{"formula": "amorphous gallium zinc oxide with an atomic Ga:Zn ratio of 1:2", "case": "O atom (bonded to 2 Ga and 1 Zn; 2.73 Å from the defect) at an O vacancy with one H 2.4 Å away (charge -1; as H on metal; the missing O was bonded to 1 Ga and 3 Zn; the metals nearest to the vacant site are Zn at 1.6 Å, Ga at 1.8 Å, Zn at 2.0 Å, Zn at 2.5 Å and Zn at 3.5 Å)", "xc": "HSE06 on r2SCAN geometries", "remark": "such values missed their lab check; a learned potential made the glass; metals trap two of the electrons, and in HSE06 such forms are almost never as stable as charge +1", "quadrupole coupling C_Q of ¹⁷O [MHz]": 5.37}
{"formula": "gas-phase protolysis Pt(MeCp)(CH3)2(OH) + H2O → Pt(MeCp)(CH3)(OH)2 + CH4", "xc": "transition-state theory with Eckart tunneling on PBE0-D3(BJ)//ωB97X-D3(BJ)", "remark": "the same calculation in ωB97M-V missed its lab check on rates", "log10 of the rate constant in cm³ molecule⁻¹ s⁻¹ (100 °C, high-pressure limit)": -35.8, "log10 of the rate constant in cm³ molecule⁻¹ s⁻¹ (200 °C, high-pressure limit)": -31.3, "log10 of the rate constant in cm³ molecule⁻¹ s⁻¹ (300 °C, high-pressure limit)": -28.3, "log10 of the rate constant in cm³ molecule⁻¹ s⁻¹ (400 °C, high-pressure limit)": -26.1}
{"formula": "Sn(NMe2)4 adsorbed on aminated monoclinic HfO2(001), with 3.8 bridging NH2 and 3.8 bridging OH per nm²", "case": "coverage 0.95 per nm², reacted: SnC8H25N4 (with H from the surface, on Hf and N)", "xc": "RPBE-D3//r2SCAN+rVV10", "remark": "not checked against measurements; the surface is metastable, as it has a lower form; other products may be lower", "reactive adsorption energy from the gas (negative if exothermic) [eV]": -1.31}
{"formula": "amorphous indium gallium oxide with an atomic In:Ga ratio of 1:2", "case": "O atom (bonded to 3 In and 1 Ga; 3.05 Å from the defect) at an O vacancy holding one H (charge -1; as H on metal; the missing O was bonded to 2 In and 1 Ga; nearest metals In at 1.9 Å, In at 1.9 Å, Ga at 1.9 Å, In at 3.3 Å and Ga at 3.5 Å)", "xc": "HSE06 on r2SCAN geometries", "remark": "such values missed their lab check; a learned potential made the glass; metals trap two of the electrons, and in HSE06 such forms are almost never as stable as charge +1", "quadrupole coupling C_Q of ¹⁷O [MHz]": 2.74}
{"formula": "Mn substituting for Si at the (131) twin boundary in C54 TiSi2", "case": "1.37 solute atoms per nm², with a the shortest axis and c the longest", "xc": "LDA + Landauer transport", "remark": "the same calculation in r2SCAN missed its lab check on pure metals' clean boundaries; what a magnetic solute adds depends strongly on the functional; may not be converged", "specific resistance of one spin channel alone (spin up) [fΩ m²]": 3.80, "specific resistance of one spin channel alone (spin down) [fΩ m²]": 3.82}
{"formula": "interstitial oxygen near the interface of SiO2 with Si0.75Ge0.25(001) pseudomorphically strained to Si", "case": "0.8 Å into the Si0.75Ge0.25 from interface 2, bonded to 2 Si at charge 0, bonded to 2 Si at charge -2", "xc": "DFT-HSE06", "remark": "one site in one model", "net spin moment (charge state 0) [μB]": 0.00, "length of the O atom's shortest bond, to Si (charge state 0) [Å]": 1.613, "intrinsic atomic orbital (IAO) charge of the O atom (charge state 0) [e]": -0.91}
{"formula": "cobalt disilicide (CoSi2)", "sg": "No. 225", "case": "Sb_Si center", "xc": "DFT-r2SCAN", "remark": "not checked against measurements", "solution energy (against bulk Sb and bulk Si) [eV]": 1.73}
{"formula": "ceria (cerium(IV) oxide)", "sg": "No. 225", "case": "Rh_Ce center", "xc": "DFT-HSE06", "remark": "less sure for a partly filled d or f shell; r2SCAN misplaces the host's 4f levels; an unsure finite-size correction; the host's gap may be too narrow", "transition level above valence band (+7/+6) [eV]": 0.51, "transition level below conduction band (+7/+6) [eV]": 3.12}